compound & system & method & remark & result \\
\hline
unsupported 6-cation-layer ZrO$_{2}$ (101) slab cleaved from the tetragonal P42/nmc phase & indices referred to a 3.6 × 3.6 × 5.2 Å cell, clean surfaces, 2 Y substituting for Zr and 1 O vacancy per 45 Å² surface cell, dopants in the top cation layer & PBEsol on r²SCAN+rVV10 geometries & not checked against measurements & ΔE$_{sol}$ (host + bixbyite Y$_{2}$O$_{3}$ → doped host + monoclinic ZrO$_{2}$) -0.632 eV per Y; ΔE$_{vac}$(doped) − ΔE$_{vac}$(undoped) with ΔE$_{vac}$ taken as dopant-side face minus far face -0.49 eV \\
the gas-phase dissociation AlCl2(NC4H8)⁻ → AlCl(NC4H8) + Cl⁻ & ligand: pyrrolidino & ωB97M-V//ωB97X-D3(BJ) & not checked against measurements & dissociation energy (T = 0 K) 2.22 eV \\
surface reaction CH$_{2}$N_ads → HCN_ads + H_ads on single-crystal Mo(111) & - & harmonic transition-state theory on optB88-vdW//rev-vdW-DF2 & the same calculation in rev-vdW-DF2 missed its lab check on barriers & log10 of the rate constant of the forward reaction in s⁻¹ at 200 °C 8.5; log10 of the rate constant of the forward reaction in s⁻¹ at 300 °C 9.3; log10 of the rate constant of the forward reaction in s⁻¹ at 400 °C 9.9; log₁₀(k_−1/s⁻¹), reverse step, per site with θ = 1 for each reacting adsorbate, T = 300 °C 4.6 \\
solid Al2(mmp)2Cl4 & molecular crystal, space group P21/c, 2 formula units per primitive cell, hypothetical packing copied from the Ga analogue & rev-vdW-DF2 & - & density ρ 1.511 g cm⁻³; unique-axis lattice constant 13.346 Å \\